First-principles data

crystal & case & theory & remark & distance from Al to its nearest bonded F neighbour [Å] & longest Al-F bond distance [Å] & d_Al-O [Å] & smallest r(Al–F) to the adsorbed species [Å] & maximum Al–F bond distance to the adsorbate [Å] \\
\hline
Al$_{2}$O$_{3}$ (amorphous, 7.2 surface F per nm²) & surface Al atom (bonded to 2 F and O, and to 2 F of the adsorbate; level with the adsorbate-free surface's top heavy atom) beside reacted MoF6 (turned into F6MoO (with O from the slab, on Al)), coverage 0.90 per nm² & r2SCAN+rVV10 & one small patch, and a learned potential made the glass; the surface is metastable, as it has a lower form; other products may be lower & 1.65 & 1.87 & 1.76 & 1.80 & 1.93 \\